Relaxed structures from a DFT study of interstitial O near the interface of amorphous HfO2 on amorphous SiO2

They can include metastable forms and reference structures, such as a clean host or a free molecule. Learned potentials proposed many of the starting structures, and made any amorphous part.

A periodic cell (Hf80O301Si70, charge +1, net moment 1 μB), relaxed in HSE06:
451
Lattice="11 11 0 -11 11 0 0 0 24.3671" pbc="T T T"
Hf -2.978 7.361 0.121
O -3.965 14.687 0.095
O 6.965 14.692 0.075
Hf -7.674 10.786 0.218
Hf 3.264 10.762 0.224
Si -2.991 13.387 0.19
Si 7.927 13.381 0.191
Hf -2.982 18.357 0.169
O 0.772 8.674 0.467
O 1.184 3.281 0.555
O 1.179 14.276 0.57
O 0.791 19.802 0.593
Hf -6.672 7.621 0.898
Hf 4.319 7.621 0.875
O -3.941 12.268 0.945
O 6.968 12.263 0.939
O -1.744 2.82 1.057
Hf -0.426 4.63 1.123
O -1.678 13.818 1.077
O -4.755 8.042 1.21
O 6.226 8.023 1.238
Hf -0.215 10.288 1.25
Hf -0.396 15.649 1.162
O -9.318 11.3 1.296
O 1.56 11.26 1.266
O -1.963 8.718 1.378
O -2.013 19.714 1.425
Hf -0.16 21.485 1.427
O -2.291 5.835 1.457
Hf -3.721 10.101 1.475
Hf 7.242 10.084 1.49
O -2.274 16.829 1.5
O -7.517 9.319 1.864
O 3.378 9.27 1.861
O -6.976 11.928 1.857
O 3.941 11.883 1.861
O -1.924 11.148 1.965
O 8.979 11.16 1.976
Hf -8.723 13.143 2.043
Hf 2.201 13.111 2.07
O 0.641 5.866 2.275
O 0.666 16.906 2.292
O 3.458 6.71 2.458
O -6.821 14.406 2.516
O 4.179 14.38 2.502
O 3.441 17.736 2.474
Hf -5.317 12.978 2.678
Hf 5.632 12.954 2.688
O 0.122 1.342 2.901
O 0.214 9.093 2.933
O -5.137 10.821 2.921
O 5.792 10.793 2.92
O 0.226 12.573 2.978
O -3.589 14.029 2.985
O 7.349 14.02 2.957
O 0.19 20.165 3.007
Hf -1.786 1.894 3.095
Hf -1.722 12.898 3.088
O -1.203 4.13 3.201
Hf -3.123 4.973 3.167
Hf 1.647 7.618 3.205
O -1.148 15.148 3.233
Hf -3.067 15.981 3.232
Hf 1.632 18.669 3.218
O -3.431 9.162 3.289
O 7.533 9.187 3.336
O 1.477 3.44 3.381
Hf -1.65 8.283 3.405
O 1.643 14.559 3.413
Hf -1.673 19.33 3.425
Hf -7.254 10.493 3.486
Hf 3.69 10.457 3.487
O -5.04 5.513 3.603
O -4.984 16.531 3.629
Hf 4.054 5.119 3.666
Hf 3.977 16.078 3.651
O -8.444 12.044 3.893
O 2.554 12.029 3.925
Hf 0.388 4.976 4.303
O -2.661 6.668 4.284
O -2.784 11.602 4.349
Hf 0.422 16.029 4.322
O -2.643 17.706 4.338
O -0.067 7.099 4.403
O -8.231 8.805 4.444
O 8.168 11.624 4.373
O -0.071 18.135 4.399
O 2.742 8.757 4.465
O 2.208 5.967 4.566
O -5.622 12.707 4.608
O 5.377 12.688 4.638
O 2.21 17.032 4.607
Hf -4.305 10.122 4.833
Hf 6.64 10.164 4.854
Hf 1.119 1.971 4.969
Hf 1.136 13.027 4.981
O -1 2.341 5.151
O -6.296 10.202 5.203
O 4.647 10.198 5.211
O -0.994 13.347 5.185
O -1.693 9.076 5.301
O -7.086 14.903 5.309
O 3.911 14.912 5.327
O -1.689 20.124 5.333
O -3.373 4.434 5.398
O -4.842 8.202 5.421
O -3.33 15.462 5.439
O 4.503 6.311 5.547
O 6.149 8.217 5.452
Hf -4.443 6.254 5.639
O 0.296 11.202 5.646
O 4.499 17.318 5.566
O -10.702 11.188 5.731
Hf -4.42 17.273 5.688
O 1.298 3.87 5.796
O 1.295 14.91 5.821
O -0.814 5.289 5.997
O -0.795 16.322 6.014
Hf -6.869 8.392 6.107
Hf 4.13 8.388 6.116
Hf 9.209 11.348 6.08
Hf -1.78 11.384 6.073
Hf -1.139 7.303 6.211
Hf -1.139 18.325 6.211
Hf -6.515 13.213 6.31
Hf 4.471 13.219 6.338
Hf -1.947 3.638 6.52
Hf 2.779 5.171 6.548
O -8.538 12.649 6.592
O 2.447 12.654 6.616
Hf -1.889 14.648 6.561
Hf 2.787 16.179 6.585
O -3.665 10.668 6.68
O 7.305 10.68 6.697
O -2.932 6.785 7.027
O 0.476 8.095 7.117
O -2.912 17.823 7.062
O 0.484 19.059 7.134
Hf 0.856 10.136 7.184
O -2.602 12.862 7.159
O 8.403 12.851 7.159
O -8.222 9.725 7.348
Hf 0.823 21.096 7.283
O 2.782 9.686 7.369
O 3.215 7.021 7.452
O -6.086 11.583 7.524
O 4.9 11.584 7.544
O 3.201 18.035 7.465
O -5.049 13.897 7.567
O 5.94 13.895 7.597
O -1.144 10.351 7.755
O 9.809 10.367 7.8
O 3.456 3.713 7.925
O -5.902 8.77 7.865
O 5.11 8.795 7.869
O 3.452 14.704 7.939
O 0.086 3.056 8.038
O 1.272 5.564 7.962
O 0.053 14.064 8.024
O 1.288 16.539 8.028
O -5.108 16.798 8.045
O -5.144 5.772 8.085
Hf -4.199 11.97 8.217
Hf 6.788 12 8.234
Hf 1.891 2.254 8.446
O -2.132 4.298 8.427
Hf 1.867 13.265 8.504
O -2.14 15.288 8.463
Hf 1.702 7.48 8.739
O -10.087 11.496 8.735
O 0.95 11.459 8.686
Hf 1.704 18.438 8.79
Hf -3.181 6.044 8.927
Hf -6.946 10.331 8.921
Hf -3.158 17.054 8.943
Hf 4.037 10.372 8.952
Hf -0.133 4.677 9.171
O -1.166 6.538 9.219
Hf -5.806 15.016 9.177
Hf 5.141 15.016 9.247
Hf -0.132 15.657 9.231
Hf -6.068 7.372 9.295
Hf 4.976 7.428 9.285
O -1.174 17.52 9.27
O -7.646 12.266 9.492
O 3.366 12.308 9.526
O 0.456 8.948 9.636
O -4.879 10.452 9.575
O 6.112 10.464 9.594
O -2.542 12.101 9.642
O 0.455 19.981 9.567
O -7.778 8.499 9.658
O 3.233 8.487 9.661
Hf -0.844 10.786 9.736
O 8.458 12.15 9.656
O -4.035 7.626 9.75
O 6.981 7.626 9.8
Hf 10.119 10.864 9.763
O 3.929 5.797 9.882
O 3.853 16.791 9.937
O -5.002 13.198 10.027
O 6.01 13.225 10.063
O -4.072 4.63 10.169
O -4.068 15.611 10.154
O 1.444 3.607 10.313
O 1.427 14.576 10.279
O 1.145 6.274 10.412
O 1.113 17.315 10.499
Hf -2.971 13.888 10.57
Hf 7.989 13.913 10.606
O -1.882 9.261 10.691
O 9.092 9.316 10.652
O -1.115 3.738 10.849
Hf -0.561 7.637 10.895
O -6.958 14.635 10.944
O -1.138 14.724 10.882
Hf -0.562 18.721 10.885
Hf -3.907 9.342 10.967
Hf 7.08 9.384 11
O 4.018 14.645 11.028
O -0.143 11.957 11.105
O -0.202 0.973 11.23
Hf 2.747 5.147 11.293
O -5.835 8.34 11.252
O 5.157 8.35 11.281
O -7.081 10.588 11.275
O 3.914 10.597 11.252
Hf -6.721 12.667 11.319
Hf 4.2 12.68 11.43
Hf 2.635 16.094 11.452
Hf 0.328 2.722 11.81
O -2.061 6.575 11.796
Hf 0.302 13.66 11.883
O -1.983 17.708 11.933
Si -6.778 9.287 12.184
Si 4.19 9.311 12.186
O -3.668 10.861 12.165
O 7.358 10.907 12.182
O -8.588 12.948 12.36
O 2.376 12.864 12.379
O -3.136 13.403 12.424
O 7.898 13.443 12.468
O 0.411 7.54 12.592
O 0.382 19.02 12.554
O -3.732 8.129 12.929
O -5.56 12.558 12.889
O 5.47 12.586 12.918
O 1.064 15.4 12.943
O 3.463 5.887 12.976
O 7.273 8.252 12.996
O -8.005 8.624 13.01
O 2.906 8.713 12.961
Si -3.998 12.165 13.04
O 3.507 16.887 13.04
Si 7.029 12.201 13.076
Si -2.631 6.933 13.24
O 0.759 3.996 13.324
O -5.758 9.684 13.414
O 5.2 9.753 13.408
Si -2.562 18.138 13.351
O 0.373 1.527 13.814
Si -8.898 12.375 13.834
Si 1.765 12.369 13.838
O 0.288 12.978 13.759
O 1.692 10.783 13.887
O -0.318 0.409 13.99
O -3.312 5.707 14.041
O -8.633 10.846 13.993
Si 0.042 7.419 14.146
Si -4.796 8.6 14.118
Si 0.097 18.716 14.099
O -1.561 7.655 14.222
Si 6.16 8.698 14.153
O -1.319 15.255 14.206
O -3.244 16.962 14.212
Si 4.318 6.058 14.338
Si 2.199 9.332 14.3
O -1.501 18.907 14.311
O -5.582 7.236 14.412
O 5.336 7.338 14.392
Si -8.555 9.294 14.389
Si 0.274 15.655 14.38
Si 4.325 17.016 14.418
O -5.898 15.649 14.543
O -3.589 11.892 14.574
O 7.469 11.922 14.608
O 0.467 17.239 14.595
O -1.49 4.012 14.72
Si 0.089 4.429 14.744
O 4.962 15.548 14.699
O 0.337 6.008 14.852
O 0.945 8.518 14.888
O 1.031 19.749 14.911
O 2.736 12.959 14.956
O -8.225 13.239 14.969
Si -2.543 15.818 15.126
O -3.895 9.318 15.245
Si -2.787 4.8 15.289
O 7.042 9.405 15.312
O 3.28 9.428 15.484
O -7.541 9.187 15.634
O 3.457 6.276 15.71
Si -3.378 10.805 15.725
O -3.733 14.855 15.689
Si 7.709 10.851 15.772
O 0.731 14.967 15.765
O 3.516 17.355 15.798
O 7.069 14.832 15.908
Si -5.343 14.954 15.902
O 0.659 3.764 16.09
Si 5.451 14.849 16.085
O -5.98 13.492 16.203
O -1.856 10.91 16.274
O 9.27 10.874 16.258
Si -7.494 12.999 16.408
O 4.835 13.373 16.36
O -1.794 16.425 16.417
O -2.282 5.788 16.465
Si 3.282 12.926 16.472
O -7.652 11.472 16.834
O 0.19 12.53 16.774
O 0.422 1.28 16.983
Si 3.328 9.936 17.011
O -4.301 11.166 16.99
Si -7.583 9.897 17.083
O 6.955 11.286 17.122
O 2.941 11.488 17.1
Si 0.811 14.021 17.067
Si 4.163 6.173 17.174
O -5.903 15.84 17.154
Si 4.248 17.232 17.249
Si 0.992 2.786 17.323
O 4.87 15.731 17.326
O -5.424 7.149 17.424
Si -1.048 11.71 17.432
O 2.397 13.934 17.374
O 2.606 2.811 17.477
O 5.191 7.375 17.501
O 4.831 9.897 17.48
Si 10.051 11.561 17.513
O 2.439 8.975 17.939
O -6.237 9.617 17.872
O -8.699 9.224 18.032
Si -2.128 16.731 17.959
O -3.475 17.553 18.012
Si -2.077 5.769 18.058
Si -4.825 10.268 18.203
Si 6.163 10.371 18.166
O -1.924 12.835 18.234
O 3.04 6.362 18.322
O 9.225 12.741 18.274
O 0.05 14.549 18.403
O 3.195 17.699 18.377
O -0.733 6.56 18.455
O -3.903 8.983 18.542
O -2.093 4.264 18.596
Si 6.396 7.502 18.571
O 6.953 9.016 18.567
O -0.604 10.646 18.568
O -0.933 17.594 18.576
O 0.321 3.245 18.719
Si -4.5 7.479 18.71
O 10.333 10.463 18.665
O -3.28 6.478 18.812
O -2.394 15.367 18.773
Si 2.633 7.788 19.022
Si -1.393 14.142 19.043
Si -1.24 3.024 19.113
Si 2.543 19.01 19.095
O -4.986 11.227 19.468
O 5.89 11.223 19.491
O 1.14 18.608 19.695
O 1.258 7.574 19.771
Si -0.294 7.235 19.854
Si -0.384 18.235 19.936
O 5.968 7.045 20.069
O -5.278 7.256 20.098
O 3.718 8.294 20.127
Si -1.073 10.226 20.063
O -1.071 8.621 20.169
Si 9.825 10.177 20.18
O -7.528 8.499 20.344
O -2.549 10.77 20.417
O 8.342 10.751 20.439
O -1.183 19.578 20.365
O -1.413 2.859 20.717
Si -3.963 11.493 20.666
Si 6.931 11.487 20.681
O -1.369 13.905 20.657
O -3.811 13.081 20.808
O 7.117 13.074 20.794
O -0.555 6.176 21.061
Si 4.771 7.495 21.068
O -0.053 10.918 21.114
O -0.509 17.156 21.139
Si -6.419 7.637 21.156
O 10.823 10.912 21.227
Si -2.743 2.836 21.639
Si -2.67 13.867 21.631
O 3.963 6.237 21.675
O 3.834 17.322 21.724
O -3.273 4.311 22.001
O -4.661 10.933 21.995
O 6.253 10.946 22.03
O -3.234 15.326 22.013
O 5.415 8.449 22.228
O -5.667 8.505 22.323
O 1.014 7.504 22.549
O 0.988 1.893 22.577
Si -0.36 6.581 22.621
Si 0.427 11.337 22.585
O 0.971 12.877 22.591
Si -10.597 11.367 22.656
O -5.82 15.199 22.714
O 5.138 15.262 22.656
Si -0.346 17.602 22.689
O 0.993 18.566 22.653
O 2.574 4.128 22.767
O 2.549 15.126 22.789
Si 3.866 5.137 22.871
O 1.723 10.287 22.921
Si 3.815 16.172 22.879
Si -4.876 9.738 23.018
Si 6.097 9.7 23.009
O -9.291 10.322 22.96
O 8.443 13.033 23.049
O -2.457 13.071 23.045
O -1.601 7.446 23.117
Si -4.375 4.636 23.15
Si -4.334 15.623 23.174
O -1.612 18.437 23.166
Si 1.952 2.824 23.501
Si 1.588 8.667 23.47
Si 1.938 13.811 23.515
O -4.258 6.162 23.573
O -4.255 17.149 23.6
Si 1.562 19.734 23.573
O -0.237 5.349 23.674
O -0.206 16.366 23.726
O 3.167 8.617 23.815
O -3.501 9.345 23.779
O 7.469 9.338 23.791
O -0.584 10.997 23.765
O -7.841 8.658 23.87
O 10.457 11.108 23.905
O -7.916 12.836 24.116
O 3.056 12.799 24.113
O 3.9 5.942 24.261
O 5.207 10.215 24.281
O -5.716 10.32 24.29
O 3.89 16.944 24.287

A periodic cell (Hf80O301Si70), relaxed in HSE06:
451
Lattice="11 11 0 -11 11 0 0 0 24.3671" pbc="T T T"
O -3.966 14.694 0.076
O 7.01 14.687 0.083
Hf -2.967 18.365 0.13
Hf -2.984 7.371 0.159
Hf -7.733 10.77 0.243
Hf 3.366 10.794 0.218
Si -3.02 13.373 0.184
Si 8.001 13.401 0.196
O 0.763 19.681 0.443
O 1.181 3.295 0.568
O 1.204 14.295 0.565
O 0.874 8.798 0.655
Hf -6.686 7.619 0.887
Hf 4.341 7.611 0.906
O -3.992 12.264 0.926
O 7.062 12.274 0.949
O -1.689 2.838 1.085
O -1.704 13.805 1.068
Hf -0.415 15.632 1.137
Hf -0.412 4.662 1.151
O -4.782 8.035 1.223
O 6.255 8.052 1.192
Hf -0.217 21.286 1.235
O -9.449 11.27 1.266
O 1.711 11.315 1.301
O -2.007 8.703 1.422
O -1.953 19.727 1.378
O -2.284 5.838 1.504
Hf -3.744 10.094 1.495
Hf 7.292 10.113 1.472
Hf -0.126 10.5 1.461
O -2.286 16.847 1.479
O 3.553 9.343 1.843
O -7.609 9.284 1.867
O -7.064 11.889 1.883
O 4.05 11.937 1.857
O -2.004 11.148 1.987
O 9.082 11.157 1.958
Hf 2.306 13.159 2.047
Hf -8.805 13.119 2.085
O 0.652 5.907 2.288
O 0.646 16.868 2.283
O 3.433 6.738 2.475
O -6.819 14.385 2.506
O 4.173 14.41 2.528
O 3.453 17.716 2.472
Hf -5.366 12.957 2.695
Hf 5.684 12.984 2.709
O -5.197 10.799 2.924
O 5.881 10.83 2.93
O 0.122 12.322 2.904
O 0.217 20.094 2.924
O 0.221 1.577 2.995
O 0.179 9.165 3.029
O -3.644 14.017 2.962
O 7.41 14.033 2.996
Hf -1.727 1.901 3.099
Hf -1.784 12.887 3.106
O -1.155 4.152 3.235
Hf -3.074 4.988 3.244
Hf 1.613 7.659 3.218
O -1.199 15.127 3.206
Hf -3.117 15.971 3.196
Hf 1.645 18.619 3.227
O -3.479 9.161 3.325
O 7.568 9.152 3.278
O 1.642 3.564 3.419
Hf -1.681 8.314 3.423
O 1.472 14.439 3.382
Hf -1.647 19.284 3.408
Hf -7.306 10.463 3.503
Hf 3.758 10.496 3.486
O -4.995 5.525 3.647
O -5.04 16.503 3.617
Hf 3.97 5.078 3.664
Hf 4.038 16.121 3.688
O -8.461 12.023 3.937
O 2.564 12.049 3.891
Hf 0.41 5.021 4.33
O 8.22 11.595 4.348
Hf 0.382 15.979 4.311
O -2.66 17.671 4.305
O -2.648 6.697 4.352
O -0.084 7.126 4.404
O 2.768 8.808 4.421
O -2.842 11.609 4.369
O -0.076 18.103 4.405
O -8.258 8.763 4.469
O 2.196 6.03 4.608
O -5.651 12.695 4.632
O 5.351 12.715 4.625
O 2.196 16.971 4.576
Hf 6.704 10.101 4.839
Hf -4.354 10.13 4.856
Hf 1.118 2.008 5
Hf 1.12 12.967 4.97
O -1.006 2.345 5.197
O -6.343 10.188 5.219
O 4.713 10.186 5.197
O -1.006 13.327 5.152
O 3.895 3.908 5.333
O -1.719 9.111 5.327
O 3.888 14.902 5.317
O -1.71 20.08 5.301
O 6.16 8.184 5.431
O -3.352 15.432 5.414
O -3.338 4.455 5.451
O -4.862 8.198 5.466
O 4.49 6.309 5.571
O 4.484 17.306 5.567
Hf -4.446 6.253 5.712
O -10.71 11.192 5.706
O 0.285 11.172 5.684
Hf -4.451 17.235 5.664
O 1.278 3.901 5.824
O 1.278 14.871 5.795
O -0.808 5.319 6.028
O -0.82 16.292 6.004
Hf -6.886 8.384 6.14
Hf 4.128 8.386 6.11
Hf -1.802 11.341 6.075
Hf 9.207 11.379 6.089
Hf -1.166 7.317 6.222
Hf -1.165 18.293 6.215
Hf -6.548 13.21 6.343
Hf 4.449 13.217 6.339
Hf -1.9 3.643 6.583
Hf 2.768 5.17 6.594
O 2.429 12.647 6.599
O -8.568 12.661 6.629
Hf -1.919 14.621 6.559
Hf 2.749 16.157 6.574
O -3.704 10.662 6.698
O 7.315 10.676 6.68
O -2.949 17.779 7.048
O -2.939 6.807 7.074
O 0.474 8.052 7.128
O 0.458 19.052 7.123
Hf 0.834 10.093 7.227
O -2.617 12.837 7.151
O 8.374 12.863 7.162
O 2.784 9.722 7.32
Hf 0.814 21.093 7.251
O -8.236 9.714 7.359
O 3.158 18.019 7.448
O 3.17 7.033 7.453
O -6.118 11.573 7.544
O 4.9 11.571 7.52
O -5.076 13.888 7.588
O 5.914 13.898 7.586
O -1.183 10.323 7.76
O 9.804 10.346 7.773
O 3.435 3.696 7.946
O -5.929 8.755 7.9
O 5.087 8.759 7.872
O 3.426 14.693 7.924
O 0.024 3.064 8.025
O 1.273 5.513 8.037
O 0.02 14.052 8
O 1.253 16.517 8.003
O -5.154 5.783 8.065
O -5.164 16.771 8.09
Hf -4.232 11.985 8.232
Hf 6.771 11.994 8.226
Hf 1.841 2.254 8.509
O -2.186 4.262 8.499
Hf 1.836 13.25 8.489
O -2.181 15.269 8.461
O -10.109 11.477 8.712
O 0.903 11.462 8.69
Hf 1.676 7.42 8.786
Hf 1.671 18.418 8.779
Hf 4.033 10.342 8.921
Hf -3.205 6.048 8.96
Hf -6.98 10.341 8.952
Hf -3.2 17.044 8.951
O -1.201 6.507 9.243
Hf -5.865 15.005 9.235
Hf 5.12 15.017 9.23
Hf -0.166 15.636 9.221
O -1.192 17.511 9.226
Hf -0.171 4.641 9.251
Hf -6.102 7.374 9.336
Hf 4.908 7.37 9.304
O -7.673 12.272 9.524
O 3.344 12.279 9.485
O 3.191 8.498 9.644
O 0.428 8.939 9.593
O -4.915 10.454 9.593
O 6.107 10.458 9.588
O -2.563 12.114 9.642
O 8.44 12.131 9.648
O 0.425 19.949 9.574
O -7.818 8.483 9.663
Hf -0.899 10.799 9.731
O -4.075 7.607 9.807
O 6.939 7.621 9.785
Hf 10.098 10.829 9.754
O 3.802 5.796 9.936
O 3.82 16.776 9.922
O -5.016 13.207 10.043
O 5.98 13.213 10.033
O -4.124 4.634 10.183
O -4.1 15.622 10.183
O 1.386 3.536 10.309
O 1.402 14.541 10.259
O 1.062 6.264 10.478
O 1.082 17.264 10.472
O -1.938 9.269 10.648
Hf -3.014 13.9 10.58
Hf 7.99 13.924 10.567
O 9.064 9.284 10.657
O -1.147 3.702 10.902
Hf -0.595 7.671 10.888
O -1.147 14.695 10.873
Hf -0.591 18.682 10.872
Hf -3.949 9.357 10.986
Hf 7.053 9.366 10.997
O -7.002 14.628 10.98
O 4.002 14.635 11.002
O -0.163 11.904 11.136
O -0.176 0.917 11.184
O 3.907 10.579 11.232
O -5.886 8.343 11.292
O 5.123 8.317 11.255
O -7.121 10.585 11.286
Hf 2.576 5.043 11.393
Hf -6.813 12.667 11.407
Hf 4.21 12.662 11.371
Hf 2.611 16.063 11.446
O -2.054 17.635 11.829
O -2.046 6.616 11.857
Hf 0.291 13.618 11.874
Hf 0.274 2.629 11.951
Si -6.821 9.306 12.224
Si 4.158 9.283 12.152
O -3.654 10.878 12.166
O 7.356 10.87 12.213
O 2.386 12.882 12.319
O -8.611 12.936 12.409
O -3.134 13.421 12.441
O 7.863 13.429 12.42
O 0.384 18.858 12.546
O 0.352 7.823 12.576
O -3.734 8.189 12.947
O 2.885 8.694 12.947
O 5.442 12.546 12.888
O -5.554 12.558 12.899
O 1.071 15.34 12.947
O 0.929 4.363 13.034
O 3.349 5.773 13.035
O 7.261 8.167 12.992
Si -3.993 12.177 13.047
O 3.504 16.882 13.019
O -8.058 8.702 13.066
Si 7.008 12.195 13.054
Si -2.615 7.019 13.287
Si -2.6 17.998 13.28
O -5.775 9.731 13.422
O 5.201 9.664 13.373
O 0.345 1.949 13.849
Si 1.864 12.436 13.821
O 0.342 12.929 13.76
Si -9.138 12.446 13.902
O -9.071 10.864 13.976
O 1.99 10.866 13.969
O -3.295 5.813 14.11
Si 0.043 7.598 14.129
Si 6.054 8.493 14.071
Si -4.813 8.65 14.127
O -3.307 16.805 14.099
Si 0.109 18.56 14.095
O 5.228 7.159 14.243
O -1.3 15.201 14.216
O -1.565 7.77 14.27
Si 2.287 9.348 14.322
O -1.494 18.633 14.261
Si 4.221 5.903 14.365
O -5.61 7.289 14.379
Si -8.718 9.378 14.4
Si 0.301 15.562 14.407
Si 4.345 17.03 14.383
O -1.353 4.169 14.509
Si 0.243 4.585 14.527
O -3.551 11.899 14.576
O 7.428 12.03 14.61
O -5.969 15.519 14.591
O 5.057 15.591 14.649
O 0.566 17.129 14.646
O 0.417 6.171 14.744
O 0.939 8.689 14.899
O 2.808 13.174 14.881
O 0.95 19.651 14.925
O -8.163 13.083 14.998
Si -2.559 15.761 15.095
Si -2.647 4.834 15.236
O -3.924 9.351 15.275
O 8.024 9.516 15.286
O 6.725 8.944 15.503
O 3.394 9.263 15.491
O -7.672 9.408 15.628
Si -3.369 10.83 15.747
O -3.731 14.808 15.704
O -3.799 3.847 15.834
O 3.439 6.204 15.766
Si 8.019 11.104 15.765
O 0.721 14.873 15.803
O 3.557 17.348 15.781
O 0.799 3.953 15.917
Si -5.338 14.904 15.954
Si 5.577 14.88 16.017
O 9.55 11.407 16.142
O -1.848 10.889 16.317
O -5.941 13.443 16.287
O 4.932 13.411 16.301
Si 3.372 12.972 16.38
O -1.839 16.448 16.363
O -2.09 5.726 16.463
Si -7.485 13.022 16.459
O 3.02 11.478 16.849
O 0.25 12.451 16.835
Si 3.442 9.937 16.956
O -4.29 11.232 17.004
O 0.642 1.544 17.071
Si -7.633 9.979 17.133
O 7.185 11.253 17.119
O -7.705 11.576 17.115
Si 0.872 13.943 17.108
Si 1.112 3.099 17.247
Si 4.175 6.16 17.215
O -5.851 15.851 17.187
Si 4.338 17.239 17.207
O 5.009 15.758 17.27
O 2.722 3.076 17.407
O -5.365 7.197 17.366
O 2.47 13.882 17.376
Si -0.725 0.813 17.523
O 5.182 7.393 17.523
O 4.929 10.011 17.466
Si -1.027 11.678 17.475
O -6.229 9.632 17.798
Si -2.121 16.735 17.918
O 2.545 9.049 17.952
O -3.482 17.525 18.038
Si -1.987 5.828 18.059
O -8.689 9.193 18.068
Si 6.299 10.389 18.13
Si -4.85 10.322 18.189
O -1.899 12.834 18.231
O -1.562 1.89 18.397
O 3.052 6.402 18.365
O 0.125 14.485 18.449
O 3.3 17.673 18.357
O -0.647 6.613 18.489
O -3.904 9.059 18.533
O 10.461 10.553 18.522
O -0.915 17.609 18.501
O 0.401 3.609 18.621
Si 6.404 7.5 18.581
O 6.987 9.002 18.594
O -2.089 4.374 18.72
O -3.198 6.604 18.713
Si -4.461 7.543 18.661
O -0.607 10.647 18.652
O -2.32 15.367 18.741
Si 2.683 7.856 19.038
Si -1.35 14.13 19.046
Si 2.601 18.951 19.08
Si -1.086 3.225 19.174
O 6.052 11.304 19.424
O -5.036 11.24 19.483
O 1.225 18.433 19.653
O 1.298 7.71 19.796
Si -0.236 7.293 19.893
Si -0.332 18.212 19.865
Si 9.975 10.227 20.039
O 5.979 7.039 20.083
O -5.224 7.263 20.051
O 3.767 8.342 20.15
Si -1.099 10.237 20.142
O -1.081 8.631 20.237
O -1.014 19.632 20.235
O -7.493 8.467 20.335
O 8.491 10.768 20.33
O -2.589 10.771 20.45
Si 7.102 11.527 20.612
Si -4.004 11.499 20.68
O -1.368 13.887 20.659
O -1.23 3.031 20.785
O -3.828 13.086 20.802
O 7.329 13.106 20.759
O -0.453 6.223 21.099
Si 4.801 7.523 21.088
Si -6.359 7.62 21.128
O 10.969 10.972 21.085
O -0.565 17.162 21.081
O -0.114 10.914 21.238
Si -2.674 13.852 21.625
Si -2.6 2.91 21.651
O 3.971 6.281 21.71
O 3.914 17.294 21.697
O 6.427 10.955 21.949
O -3.226 4.348 22.019
O -4.7 10.953 22.017
O -3.218 15.321 21.999
O 5.467 8.494 22.223
O -5.628 8.493 22.299
O 1.024 18.517 22.528
O 1.003 1.89 22.591
Si -10.554 11.354 22.573
O 1.004 12.889 22.605
Si -0.348 17.589 22.632
Si -0.35 6.626 22.669
O 0.993 7.583 22.693
Si 0.436 11.357 22.68
O -5.809 15.215 22.685
O 5.176 15.238 22.674
O 2.591 4.128 22.789
O 2.575 15.138 22.764
Si 3.879 5.149 22.881
O -9.265 10.297 22.906
Si 3.856 16.163 22.866
Si -4.899 9.743 23.03
Si 6.185 9.751 22.961
O 1.746 10.319 22.992
O -2.479 13.052 23.039
O -1.631 7.45 23.128
O 8.558 13.095 23.059
O -1.587 18.456 23.129
Si -4.341 4.637 23.166
Si -4.322 15.626 23.152
Si 1.958 2.826 23.526
Si 1.97 13.834 23.514
Si 1.593 19.681 23.456
O -4.26 6.157 23.609
Si 1.604 8.729 23.609
O -4.231 17.157 23.564
O -0.232 5.381 23.705
O 10.429 11.008 23.745
O -0.22 16.363 23.691
O -7.833 8.628 23.831
O -3.529 9.359 23.803
O 7.529 9.362 23.78
O 3.208 8.638 23.856
O -0.516 11.075 23.92
O -7.934 12.813 24.139
O 3.111 12.856 24.126
O 5.298 10.341 24.196
O 3.929 5.932 24.283
O -5.781 10.29 24.288
O 3.898 16.94 24.272
